Computed values

MgPt2In, (100)-oriented film, thickness ≈ 8 Å, indexed as {110} in the underlying tetragonal cell, Sn substituted for the outermost In
functional: vdW-DF2
remark: doubtful
DOS near E_F (about ±0.2 eV): 0.322 states/eV per atom

niobium monoxide in Pm-3m, cubic, Nb-site Fe, substitution level 1/12
functional: GGA-PBEsol
DOS near E_F (about ±0.4 eV): 0.432 states/eV per atom
spin polarisation in the vicinity of the Fermi level: -5.79 %
net spin magnetic moment per cell: 2.321 Bohr magnetons
largest single-site spin moment (m_max): 2.559 Bohr magnetons

antifluorite magnesium silicide, (111) face, 14.6 Å thick layer
functional: r2SCAN+rVV10
surface energy per unit area: 0.8 J/m^2

KNa3OBr2 in Immm, orthorhombic
functional: rSCAN
remark: doubtful: it includes the strain energy of another functional's geometry
enthalpy of mixing ΔH_mix from the I4/mmm end members K4OBr2 and Na4OBr2: 57.20 meV per atom

HfZrTaS6 in P3m1, trigonal, Ta-site Nb, substitution level 1/4
functional: GGA-PBEsol
DOS near E_F (about ±0.4 eV): 0.272 states/eV per atom

HfRh6Si4 in P-6m2, hexagonal, neutral Si vacancy defect (9-fold site), 33-atom supercell
functional: r2SCAN+SOC
DOS near E_F (about ±0.4 eV): 0.434 states/eV per atom

Ag4In in R-3m, rhombohedral, (0001) face, 11.7 Å thick layer
functional: HSE
E_vac − E_F: 4.1 eV

lithium orthoniobate in Pmn21, orthorhombic, (010) face, 11.2 Å thick layer
functional: r²SCAN
calculated VBM–CBM gap: 5.7 eV

Mg2Au4AgAl in R-3m, rhombohedral, (11-20) face, 6.8 Å thick layer
functional: HSEsol
E_vac − E_F: 4.4 eV

Y2CuZnAs2O2 in P-4m2, tetragonal, Zn-site Ag, substitution level 1/4
functional: vdW-DF2
remark: doubtful: it includes the strain energy of another functional's geometry
ΔE_sub: 0.9 eV

CdPbO3 in R-3, (0001) surface, 10.0 Å film
functional: mBEEF
electron affinity (EA): 5.5 eV

TaWS3Te, Te-site Sb in a sheet, substitution level 1/6
functional: r²SCAN
DOS near E_F (about ±0.4 eV): 0.439 states/eV per atom

In2Ga3P2Sb3 in Cm, monoclinic, (010) face, 8.5 Å thick layer
functional: HISS+SOC
calculated VBM–CBM gap: 1.7 eV

lead diselenide in I4/mcm, tetragonal, Se-site Sn, 6.25% Sn-doped
functional: OFR2
calculated energy gap between occupied and unoccupied states: 0.000 eV

LiPoO2Br in P21/m
functional: r²SCAN
a: 6.346 Å
b: 4.102 Å
lattice parameter c: 7.191 Å
density: 5.816 g cm⁻³
mean nearest-neighbour (NN) spacing: 2.133 Å
∠(a, c) of the conventional cell: 90.60 deg

Sc2HfIn3 in P4/mmm, tetragonal
functional: r²SCAN
a: 3.176 Å
lattice parameter c: 13.00 Å